Computed values

Mo2S3Te [P21/m]; PBE+D3(BJ); heat of formation: -0.8 eV/atom